Simulation summary

Ni7Ge in Fm-3m
functional: SevenNet-l3i5 (machine-learned potential)
formation energy from the elements: -0.13 eV/atom

PbSnSeTe in Amm2
functional: SCAN
remark: doubtful: it includes the strain energy of another functional's geometry
formation energy from the elements: -0.37 eV/atom

Ta2LiNaS4 in P-3m1
functional: PBEsol
formation energy from the elements: -1.32 eV/atom

IrPtBaSi2 in I-4m2
functional: MACE-MPA-0 (machine-learned potential)
remark: doubtful: it relaxed to a cell whose proportions differ from the given one's by over 8%
formation energy from the elements: -0.77 eV/atom

Sn2Pd4Mg3 in P-3m1
functional: revTPSS
remark: doubtful: it includes the strain energy of another functional's geometry
formation energy from the elements: -0.64 eV/atom

Sn2Mn2U in I4/mmm
functional: r2SCAN
remark: not the ground state; doubtful
formation energy from the elements: -0.08 eV/atom

Sn2WO6 in P4_2/mnm
functional: LDA
remark: doubtful: it includes the strain energy of another functional's geometry
formation energy from the elements: -2.05 eV/atom

ZrTiZnGa in I-4m2
functional: r2SCAN
formation energy from the elements: -0.41 eV/atom

Hg2CdMgTe4 in Pmm2
functional: HSE06
formation energy from the elements: -0.54 eV/atom

AlBNP in P3m1
functional: rVV10
formation energy from the elements: -0.31 eV/atom

Sn8Au2Pd3Co in Pm
functional: HSE06
formation energy from the elements: -0.30 eV/atom

Zn4SnTe5 in Imm2
functional: PET-OMat-S (machine-learned potential)
formation energy from the elements: -0.37 eV/atom

Ni2PtCoGe2 in P4mm
functional: SCAN+rVV10
remark: doubtful: it includes the strain energy of another functional's geometry
formation energy from the elements: -0.28 eV/atom

Sc4TiMnCo6 in P-3m1
functional: r2SCAN
remark: doubtful
formation energy from the elements: -0.26 eV/atom

SnHg2Cu4GeSe8 in Amm2
functional: PBEsol
formation energy from the elements: -0.24 eV/atom

CoHf6Se2 in P-62m
functional: r2SCAN
formation energy from the elements: -0.64 eV/atom

Pb2KLiCl6 in R3
functional: LDA
formation energy from the elements: -1.58 eV/atom

LiYbSn in P-6m2
functional: r2SCAN
formation energy from the elements: -0.69 eV/atom

SrCuSn2Ge in I4mm
functional: r²SCAN+rVV10
formation energy from the elements: -0.36 eV/atom

Co2Pt3 in R-3m
functional: PET-OMat-S (machine-learned potential)
formation energy from the elements: 0.00 eV/atom

Ni4TiSi5 in P4/mmm
functional: mBEEF
remark: doubtful: it includes the strain energy of another functional's geometry
formation energy from the elements: -0.30 eV/atom

Rb6H4ClF in C2/m
functional: PBEsol
formation energy from the elements: -0.88 eV/atom

Cd2Zn2S2SeTe in Ama2
functional: LAK
remark: doubtful: it includes the strain energy of another functional's geometry
formation energy from the elements: -0.81 eV/atom

InCuBa in C2/m
functional: r2SCAN
formation energy from the elements: -0.29 eV/atom